DFT results

## non-crystalline HfO2, reaction Hf-O + HF → Hf-F + H-O of one molecule with one Hf-O bond, one typical site with d(Hf–O) = 2.17 Å, CN(attacked Hf) = 7 O, CN(leaving O) = 4 Hf, ∠Hf–O–Hf = 101°, 106° and 130° to this bond
r2SCAN+rVV10 results
remark: a learned potential made the glass; other bonds change too; the molecule splits at another bond first; the attacked bond doesn't fully break
zero-point correction to the reaction energy (from the free gas and the empty glass): 0.13 eV

## β-Si3N4(0001) with 6.0 surface NH2 and 6.0 surface NH species per square nanometre, reaction N-MoCl4* + NH3 → N-MoCl3(NH2)* + HCl (co-reactant's ligand exchange; following N-H* + MoCl5 → N-MoCl4* + HCl; the grafted Mo is bonded to one N of the surface; one surface proton has also moved), 1.50 nm² simulation cell
r2SCAN+rVV10 results
remark: other bonds change too
zero-point correction to the reaction energy (from the separated reactants to the separated products): -0.07 eV

## otherwise H-covered Si(110), reaction SiH2(g) → SiH2* (addition to dangling bonds; the Si atom bridges the two sites) at two bonded surface atoms (bare Ge and bare Ge), 1.25 nm² cell
r2SCAN+rVV10 results
remark: a structure isn't fully relaxed
zero-point correction to the reaction energy (from the separated reactants to the product): 0.17 eV

## non-crystalline AlN, reaction Al-N + HF → Al-F + H-N of one molecule with one Al-N bond, at one 1.86 Å bond picked for a low product, with the attacked Al bonded to 4 N, and the leaving N to 4 Al at angles of 94°, 101° and 139° to the bond
r2SCAN+rVV10 results
remark: a learned potential made the glass; other bonds change too; the molecule falls apart with no barrier; the attacked bond doesn't fully break
zero-point correction to the reaction energy (from the free gas and the empty glass): 0.14 eV

## Si(001)-(2×1):H surface, apart from the reacting sites, reaction C(CH3)3* → H* + CH2C(CH3)2(g) (β-hydride elimination; the group's β H atom goes to the Si atom that bore the alkyl) at the two atoms of one dimer (Si-C(CH3)3 and Si-H), 2.36 nm² simulation cell
r2SCAN+rVV10 results
zero-point correction to the reaction energy (to the separated products): -0.17 eV

## non-crystalline Y2Si2O7, reaction Y-O + H2O → Y-OH + H-O of one molecule with one Y-O bond, one representative bond of length 2.37 Å between the attacked Y (bound to 7 O) and the departing O (bound to 1 Si and 2 Y, at 87° and 129° to the bond)
r2SCAN+rVV10 results
remark: a learned potential made the glass; other bonds change too; the attacked bond doesn't fully break
zero-point correction to the reaction energy (from the free gas and the empty glass): 0.14 eV

## GaN(11-20) surface without adsorbates, reaction Al (adatom) + Ga (top layer) → Al (top layer) + Ga (adatom) (an adatom's exchange into the top layer), 1.14 nm² simulation cell
r2SCAN+rVV10 results
zero-point correction to the reaction energy: 0.03 eV

## clean In0.5Ga0.5As(001)-c(4×4)β surface, reaction 2 As (top layer) → As2(g) + a dimer vacancy (desorption of a group V dimer) at the two atoms of one dimer (bare As and bare As), central member of a block of dimers, supercell area 1.38 nm²
r2SCAN+rVV10 results
remark: for the first to leave a perfect terrace; one random arrangement of the alloy
zero-point correction to the reaction energy (to the separated products): -0.04 eV

## non-crystalline MgSiO3, reaction Si-O + H2O → Si-OH + H-O of one molecule with one Si-O bond, at one 1.55 Å bond between the attacked Si (bonded to 4 O) and the leaving O (bonded to 1 Si and 1 Mg, bond angle 151°), selected for its low transition state
r2SCAN+rVV10 results
remark: a learned potential made the glass; other bonds change too; the attacked bond doesn't fully break
zero-point correction to the reaction energy (from the free gas and the empty glass): 0.14 eV

## α-cristobalite SiO2(101) with 4.9 single silanols per nm², reaction O-SiH(NMe2)2* → O-SiH(NMeCH2)* + HNMe2 (hydrogen transfer between ligands; following O-H* + SiH(NMe2)3 → O-SiH(NMe2)2* + HNMe2; the grafted Si is bonded to one O of the surface), 1.63 nm² cell
r2SCAN+rVV10 results
remark: other bonds change too
zero-point correction to the reaction energy (to the separated products): -0.08 eV

## clean ruthenium (0001) surface, reaction Ta(NMe2)5 → Ta(NMe2)4* + NMe2* (dissociative adsorption), 1.01 nm² simulation cell
r2SCAN+rVV10 results
remark: other bonds change too
zero-point correction to the reaction energy (from the separated reactants to the product): -0.04 eV

## (100)-oriented TiN with a clean surface, etch step HBr(g) → Br (on 1 Ti) + H (on 1 N) (HBr splitting its H-Br bond, starting over Ti and N), in-plane supercell area: 1.16 nm2
r2SCAN+rVV10 results
remark: its electronic state is in doubt
zero-point correction to the reaction energy (from the separated reactants to the product): 0.12 eV

## OH-covered bixbyite In2O3(111), bridging OH site density 3.4 per nm², reaction O-InMe2* + O → O-InMe(CH2)* + OH (hydrogen abstraction by a radical; following O-H* + InMe3 → O-InMe2* + CH4; the grafted In is bonded to one O and one OH of the surface), 1.78 nm² simulation cell
r2SCAN+rVV10 results
zero-point correction to the reaction energy (from the separated reactants to the separated products): -0.13 eV

## W(110) with an ordered (2×1) O adlayer in triply coordinated sites at θ = 1/2, reaction MoO2Cl2 → MoO2Cl* + Cl* (dissociative adsorption), 1.13 nm² simulation cell
r2SCAN+rVV10 results
remark: other bonds change too
zero-point correction to the reaction energy (from the separated reactants to the product): 0.01 eV

## carbon-bridged OSG (SiCOH) with bridging CH2:O = 1:3 (model Si32C16O48H32), reaction Si-O + HCl → Si-Cl + H-O of one molecule with one Si-O bond, at one Si–O–Si linkage of 130°, 1.63 Å breaking bond selected for a low-energy saddle point, target Si bonded to 3 O and 1 C, leaving O to 2 Si
r2SCAN+rVV10 results
remark: the glass is a bond-switching model; the attacked bond doesn't fully break
zero-point correction to the reaction energy (from the free gas and the empty glass): 0.14 eV

## amorphous Si4O5N2, reaction Si-O + NH3 → Si-NH2 + H-O of one molecule with one Si-O bond, at one 1.62 Å bond picked as typical, with the attacked Si bonded to 3 O and 1 N, and the leaving O to 2 Si at an angle of 124° to the bond
r2SCAN+rVV10 results
remark: a learned potential made the glass; other bonds change too; the attacked bond doesn't fully break
zero-point correction to the reaction energy (from the free gas and the empty glass): 0.16 eV

## fluorinated β-Ga2O3(010) with 11.6 F/nm², ligand transfer F* + Al(CH3)3 → CH3* + AlF(CH3)2, which hands CH3 to a top Ga atom (originally bonded to 3 F and 2 O; already with 1 CH3 in place of as many F), in-plane supercell area: 1.37 nm2
r2SCAN+rVV10 results
remark: the surface is metastable, as it has a lower form
zero-point correction to the reaction energy (from the separated reactants to the separated products): 0.03 eV

## amorphous HfAl2O5, reaction Hf-O + HF → Hf-F + H-O of one molecule with one Hf-O bond, at one 2.12 Å bond picked for a low transition state, with the attacked Hf bonded to 6 O, and the leaving O to 2 Al and 1 Hf at angles of 100° and 106° to the bond
r2SCAN+rVV10 results
remark: a learned potential made the glass; the molecule falls apart with no barrier; the attacked bond doesn't fully break
zero-point correction to the reaction energy (from the free gas and the empty glass): 0.11 eV

## Re(0001) with 1.0×10¹⁴ F/cm² on its terrace, etch step *ReF5 + *F → ReF6(g) (the Re is an adatom, and takes F from the terrace), in-plane supercell area: 1.05 nm2
r2SCAN+rVV10 results
remark: the open-shell product is less sure
zero-point correction to the reaction energy (to the separated products): 0.01 eV

## clean molybdenum (110) surface, reaction SiHMe3 → SiMe3* + H* (dissociative adsorption), 1.12 nm² simulation cell
r2SCAN+rVV10 results
zero-point correction to the reaction energy (from the separated reactants to the product): -0.06 eV

## clean Al(111) slab, etch step CCl4(g) → CCl3 (near the surface, with no covalent bond to it) + Cl (on 1 Al) (CCl4 breaking its C-Cl bond), in-plane supercell area: 1.10 nm2
r2SCAN+rVV10 results
remark: the path was followed in a higher electronic state
zero-point correction to the reaction energy (from the separated reactants to the product): -0.03 eV

## Si(001)-(2×1):H surface, apart from the reacting sites, reaction B2H6(g) → BH3* + BH3(g) (dissociative adsorption; one BH3 stays on the Si atom) at the two atoms of one dimer (bare Si and bare Sb), 2.36 nm² simulation cell
r2SCAN+rVV10 results
remark: other bonds change too; the surface rearranged as it relaxed
zero-point correction to the reaction energy (from the separated reactants to the separated products): -0.27 eV

## H-terminated Si0.75Ge0.25(001)-(2×1), pseudomorphically strained to Si (−1.0%), reaction H(g) + H* → H2(g) (abstraction by a radical) at a surface Si atom, 2.36 nm² simulation cell
r2SCAN+rVV10 results
remark: one random arrangement of the alloy
zero-point correction to the reaction energy (from the separated reactants to the separated products): 0.06 eV

## non-crystalline As2Se3, reaction As-Se + H2O → As-OH + H-Se of one molecule with one As-Se bond, at one 2.4 Å bond selected for low transition-state and product energies, attacked As coordinated by 3 Se, leaving Se by 2 As, As–Se–As angle 86°
r2SCAN+rVV10 results
remark: a learned potential made the glass; the molecule falls apart with next to no barrier
zero-point correction to the reaction energy (from the free gas and the empty glass): -0.01 eV